- single Cl-for-O substitution in an amorphous oxide with cation composition In:Ga:Zn = 5:1:6, O site with Ga–O = 1.84 Å and In–O = 2.06, 2.16 Å before defect formation: HISS (remark: a learned potential made the glass; not checked against measurements; one site in one model; a lower form exists) Fermi level, counted upwards from the conduction band minimum, at which the ion takes two electrons and parts into a neutral O vacancy and a distant ion (charge +1) -0.25 eV
- Si, defect pair of a substitutional gallium impurity and a chromium interstitial defect, charge +1, spin 2, about Cs symmetry, nucleus: Ga with 4 Si at 2.33 to 2.54 Å and 1 Cr at 2.46 Å, part of the defect, 2.46 Å from the atom with the most spin: DFT-HSE06 (remark: the isotropic part lacks core polarization) gallium-69 hyperfine parameter along the principal axis of weakest coupling -12.9 MHz, ⁶⁹Ga A-tensor eigenvalue of intermediate magnitude -19.7 MHz, ⁶⁹Ga A-tensor eigenvalue of largest magnitude -36.2 MHz
- β-ZrF4(100), ligand transfer F* + GaCl3 → Cl* + GaFCl2, which hands Cl to a top Zr atom (originally bonded to 6 F), 1.54 nm² cell: ωB97M-V//r2SCAN+rVV10 (remark: not checked against measurements) pre-reaction adsorption energy, negative for a bound state -1.29 eV, reaction energy ΔE = E(separated products) − E(separated reactants) 0.64 eV, energy of reaction from the isolated reactants to the adsorbed products, without desorption -0.89 eV, reaction energy of the product desorption step 1.54 eV
- reaction Pt(CH3)3Cp(g) + 8 NH3(g) → Pt(s) + 8 HCN(g) + 15 H2(g): CCSD(T) with measured sublimation enthalpies reaction enthalpy ΔH at T = 298 K 12.34 eV
- CoCp2 adsorbed on bare hexagonal La2O3(0001), adsorbed as the whole molecule, 0.83 per square nanometre: ωB97M-V//r2SCAN+rVV10 (remark: not checked against measurements) energy of adsorption, negative when adsorption is favorable -0.80 eV
- the gas-phase dissociation FeCpEt(CO)2⁺ → FeCp(CO)2 + C2H5⁺: ωB97M-V//ωB97X-D3(BJ) (remark: not checked against measurements) ΔE_diss(0 K) 2.50 eV
- surface reaction HCOOH_ads → HCOO_ads + H_ads on Ir(111) with 7.8 × 10¹⁴ cm⁻² of preadsorbed Cl, surface cell area 1.03 nm²: RPBE//rev-vdW-DF2 (remark: not checked against measurements; the search may have missed a lower arrangement of the layer) surface reaction energy ΔE, each adsorbate in its own cell 1.09 eV
- HF2⁻ attack on a Si(OH)3-OSi(OSiH3)3 cluster representing SiO2 with Si–O bond rupture in aqueous medium, 3 additional explicit water molecules, 1 M etchant, associative pathway, not the lowest path found: PBE0-D3(BJ)/SMD//B3LYP-D4 (remark: this method missed its lab check) effective activation Gibbs energy at 25 °C (maximum rise above the lowest preceding minimum, reactants included) 52.6 kJ/mol
- amorphous In-Ga-Zn oxide (In:Ga:Zn = 2:1:3), 24 In atoms, defect-free, quenched sample 4: DFT-r2SCAN (remark: not checked against measurements; a learned potential made the glass) SD over atoms of the In 1s chemical shift (initial state) 0.30 eV, most negative initial-state In 1s XPS chemical shift from the mean binding energy -0.75 eV, highest In 1s binding energy shift from the atoms' average in the initial-state approximation 0.53 eV
- Hf at the Σ7 (321)[-111] STGB of bcc Mo, Mo substitutional site, 3.6 Å off the boundary plane, 1 solute/0.93 nm²: DFT-r2SCAN (remark: this method missed its lab check) energy change on moving the solute from a substitutional site in bulk Mo to the segregation site 0.04 eV
- SiHCl3* → SiHCl2* + Cl* step on CsCl-type RuSi(110) with Ru/Si termination and 16.5 Ru atoms nm⁻² of precoverage, surface cell area 0.97 nm²: harmonic transition-state theory on optB88-vdW//rev-vdW-DF2 (remark: the same calculation in rev-vdW-DF2 missed its lab check on clean surfaces' barriers; the surface itself rearranges; the program warned about an electronic state; an adsorbed state may be short-lived; the saddle is mainly another motion than the bond's breaking; further bonds break past the saddle) log₁₀(k_−1/s⁻¹), reverse step, per site with θ = 1 for each reacting adsorbate, T = 300 °C -9.7
- 4H-SiC, defect pair of phosphorus incorporated on the carbon sublattice and scandium incorporated on the silicon sublattice, 4H polytype, charge +1, spin 1/2, on the quasi-cubic site of C and the quasi-cubic site of Si, about Cs symmetry, nucleus: C with 3 Si at 1.83 to 1.85 Å and 1 Sc at 2.07 Å, 3.68 Å from the atom with the most spin, mean of 2 alike: r2SCAN on HSE06 geometries (remark: rough, as it's sensitive to the k-mesh; in a test radical the isotropic part was over 25% off the all-electron value) A_iso(¹³C) 2.87 MHz, axial component b of the carbon-13 hyperfine tensor (A∥ = a + 2b) 2.75 MHz
- O at an interstitial site near the interface between the MoS2 monolayer and its amorphous Al2O3 overlayer, 0.2 Å into the monolayer MoS2 from interface 1, bonded to 1 S at charge 0, bonded to 1 Al + 1 S at charge -2: HSE06+D3(BJ) (remark: one site in one model; one charge is only metastable; includes a wider rearrangement of the stack; the defect moves or rebonds away from this site; not converged with the cell's size; this method missed its lab check; includes rebonding) optical (-1 → 0) transition level above the monolayer MoS2 VBM 1.72 eV, reorganization energy in the final charge state, q = -1 → 0 0.58 eV, total mass-weighted displacement, 0/-1 17.0 amu^½ Å
- amorphous indium gallium zinc oxide with an atomic ratio of In:Ga:Zn = 3:1:1, O atom (bonded to 3 In and 1 Ga; 3.33 Å from the defect) at an O vacancy (charge +2; the missing O was bonded to 4 In; nearest metals In at 2.2 Å, In at 2.4 Å, In at 2.5 Å, In at 2.8 Å and Zn at 3.3 Å): HSE06 on r2SCAN geometries (remark: such values missed their lab check; a learned potential made the glass; includes a lasting rearrangement of the glass; the sign means little, as η is near 1) ¹⁷O quadrupolar coupling constant C_Q -2.04 MHz
- baddeleyite (ZrO2), defect pair of chlorine incorporated on the oxygen sublattice and lanthanum incorporated on the zirconium sublattice, charge -1, spin 1/2, on the O site with 3 Zr at a mean 2.09 Å, about C1 symmetry, nucleus: Zr with 7 O at 2.05 to 2.28 Å, 5.57 Å from the atom with the most spin: r2SCAN on HSE06 geometries (remark: not checked against measurements) CQ(⁹¹Zr) -25.5 MHz
- a-In-Zn-O (cation ratio In:Zn = 1:1), O atom (bonded to 3 In and 1 Zn; to 4 In without the defect; 3.82 Å from the defect) at an O vacancy holding two H (charge +2; as one H on metal and a hydroxyl; the missing O was bonded to 3 In; nearest metals In at 1.9 Å, In at 2.3 Å, In at 2.7 Å, Zn at 3.3 Å and Zn at 3.4 Å): DFT-r2SCAN (remark: not checked against measurements; a learned potential made the glass; includes a lasting rearrangement of the glass; without the cell's charged background, about 0.2 eV higher per unit of positive charge; with the core hole its sign may differ) initial-state O 1s binding energy relative to the average for oxygen in the defect-free film 0.18 eV, initial-state O 1s core-level binding energy shift relative to the same atom in the defect-free structure -0.02 eV
- clean (110) surface of InP, etch step (*F)(*P)(*PF)2InF2 → the surface without it + InF3(g) (InF3 leaving; once the site has reacted with 3 F2), 1.47 nm² surface cell: ωB97M-V//r2SCAN+rVV10 (remark: not checked against measurements; other bonds change too) reaction energy to the separated products 2.49 eV, reaction energy of the product desorption step 2.09 eV
- Zr(cyclo[C(CH2)CHCHCHCH]) adsorbed on Al-terminated D023-ZrAl3(110): rev-vdW-DF2 Bader charge on the adsorbate (net) 0.30 e, work function shift on adsorption at 1 adsorbate per 1.47 nm² -0.22 eV, highest harmonic wavenumber of the adsorbate 3150 cm⁻¹
- LiNbO3 (R3c), LiNbO3-type structure, in biaxial tension in (11-20), equal strains in the plane, free along its normal: DFT-r2SCAN (remark: on a k-mesh that may miss the band edges; past the first instability in r2SCAN) theoretical band-gap energy under 8% equibiaxial strain 3.68 eV, theoretical band-gap energy under 10% equibiaxial strain 3.58 eV, theoretical band-gap energy under 12% equibiaxial strain 3.55 eV, theoretical band-gap energy under 13.3% equibiaxial strain 3.57 eV, theoretical band-gap energy under 14% equibiaxial strain 3.60 eV, theoretical band-gap energy under 15% equibiaxial strain 3.66 eV
- BN (F-43m), defect pair of carbon incorporated on the nitrogen sublattice and a boron monovacancy, charge -1, spin 1/2, about Cs symmetry, nucleus: N with 3 B at 1.48 to 1.50 Å, 2.76 Å from the atom with the most spin: DFT-HSE06 p-projected spin magnetization within the atom's PAW sphere -0.034 electrons
- clean (10-10) surface of GaN, surface Ga atom (bonded to 3 N, and to F of the adsorbate; 0.1 Å below the adsorbate-free surface's top heavy atom) beside intact adsorbed XeF2, surface concentration Γ = 1.01 nm⁻²: PBEsol ΔSCF on r2SCAN+rVV10 geometries (remark: its lab check passed, but had no case like this; its calibration, in a metal, may not carry over; at best metastable, as a reacted form is lower) BE(Ga 2p3/2) relative to E_vac of the surface prior to adsorption (single-line experimental calibration) 1121.78 eV
- AlN, defect pair of boron incorporated on the aluminum sublattice and magnesium incorporated on the aluminum sublattice, charge +1, spin 1, about Cs symmetry, nucleus: Al with 4 N at 1.87 to 1.92 Å, 1.92 Å from the atom with the most spin: DFT-HSE06 (remark: the isotropic part lacks core polarization) ²⁷Al Fermi contact coupling A_iso -12.1 MHz, b(²⁷Al) = (A∥ − A_iso)/2 0.62 MHz
- amorphous SiO2 with 4.1 OH per nm², band of the wag of CH2 bonded to two C (one mode per cell) at the reacting site after the step O-H* + O-Si(nPr)Cl2* → (O)2Si(nPr)Cl* + HCl (earlier: Si(nPr)Cl3 binds at O-H and loses Cl as HCl), 1.5 nm² cell: r2SCAN+rVV10 (remark: not checked against measurements; one small patch, and a learned potential made the glass; the product may have lower forms) absolute IR intensity A per cell (E-field perpendicular to the surface) 1.4 km/mol
- the transition state in the aqueous cleavage of the Al-N bond of Al(NH2)2(NH3)-NHAl(NH2)2(NH3) (a cluster model of AlN) by OH⁻, 3 further explicit waters, etchant at 1 mol/L, hydrolysis; at this point: Al-N breaks: B3LYP-D4/C-PCM Al–N_LG distance (LG: leaving group) 3.118 Å, imaginary-mode frequency νi (magnitude) 76 cm⁻¹